Computed values

formula, symmetry, system, experiment, theory, result
marcasite ferrous disulfide, -, -, "cohesive energy = 3.92 eV per atom (marcasite), density = 4.85 g/cm³ (marcasite, specific gravity)", r2SCAN meta-GGA, energy above the convex hull 0.0 meV atom⁻¹; cohesion energy 4.04 eV per atom; mass density 4.93 g/cm³
BaMo2O2(P2O7)2(001), P21/c, "terminated by O (out of MoO2), with half a plane of O, half a plane of O2P2, half a plane of O, MoO (out of MoO2) and OP beneath, from the bulk band edges", -, HSE06 hybrid DFT, electron affinity χ 4.81 eV